compound	symmetry	case	theory	remark	result
TeOCl$_{4}$	I4/m	-	DFT-HSE06	-	theoretical direct gap E$_{g}$,dir 2.370 eV
BaAgNaSe2	Cmme	on the lattice of BaAgCuSe2	DFT-HSE06	-	theoretical direct gap E$_{g}$,dir 1.965 eV; hole eff. mass (directional harmonic avg.) 0.515 m_0; Voigt–Reuss–Hill shear modulus 20.84 GPa; Young's modulus E in the Hill approximation 55.40 GPa; Poisson's ratio from the Hill-averaged bulk and shear moduli 0.329; longitudinal wave velocity of the polycrystalline aggregate 3.779 km s⁻¹
GaBr$_{2}$I	C2/m	at 2 gigapascals	HLE16	-	theoretical direct gap E$_{g}$,dir 3.077 eV
Be$_{2}$HgZnTeSe$_{3}$	Cm	(001) in-plane biaxial strain of -1.6%	DFT-r2SCAN	-	theoretical direct gap E$_{g}$,dir 1.012 eV
barium hafnium oxide Ba$_{5}$Hf$_{4}$O$_{13}$	I4/mmm	-	LAK	-	theoretical direct gap E$_{g}$,dir 4.424 eV
Zr2Pd2InP	I-42d	+2.25% biaxial strain in the (100) plane, other dimensions held	DFT-r2SCAN	-	theoretical direct gap E$_{g}$,dir 0.521 eV
Ga$_{2}$Se$_{3}$S$_{2}$	Cm	-	HSE06+D3(BJ)	-	theoretical direct gap E$_{g}$,dir 2.105 eV
PdGeTe$_{3}$	C2/m	-	ωB97X	doubtful	theoretical direct gap E$_{g}$,dir 5.082 eV; median of the energy distribution of optical transitions 8.603 eV
mercury zinc telluride HgZn$_{2}$Te$_{3}$	Imm2	-	SG4	-	theoretical direct gap E$_{g}$,dir 0.494 eV
Al$_{4}$B$_{3}$P$_{3}$As$_{4}$	R3m	uniaxial strain ∥ [0001]: +0.75%	DFT-HSE06	-	theoretical direct gap E$_{g}$,dir 1.335 eV
LaSO	Cmce	-	evGW0@PBEsol	-	theoretical direct gap E$_{g}$,dir 4.028 eV; median of the energy distribution of optical transitions 9.751 eV
cesium rubidium sodium arsenide CsRbNaAs	P6$_{3}$mc	at 2 gigapascals	DFT-HSE06	-	theoretical direct gap E$_{g}$,dir 1.027 eV